DFT results

| Formula | Space group | Method | Remark | Result |
|---|---|---|---|---|
| hexagonal Mn4Sb3As | No. 187 | r2SCAN | - | heat of formation -0.26 eV per atom |
| triclinic Mn2RuSbO6 | No. 1 | r2SCAN+U | the magnetic order is undecided | magnetic moment 0.00 μB/atom |
| hexagonal UPt2Sn | No. 194 | PBE | - | magnetic moment 0.00 μB/atom |
| monoclinic Se2S10 | No. 12 | r2SCAN+D4 | - | cell volume per atom 27.3 Å^3/atom |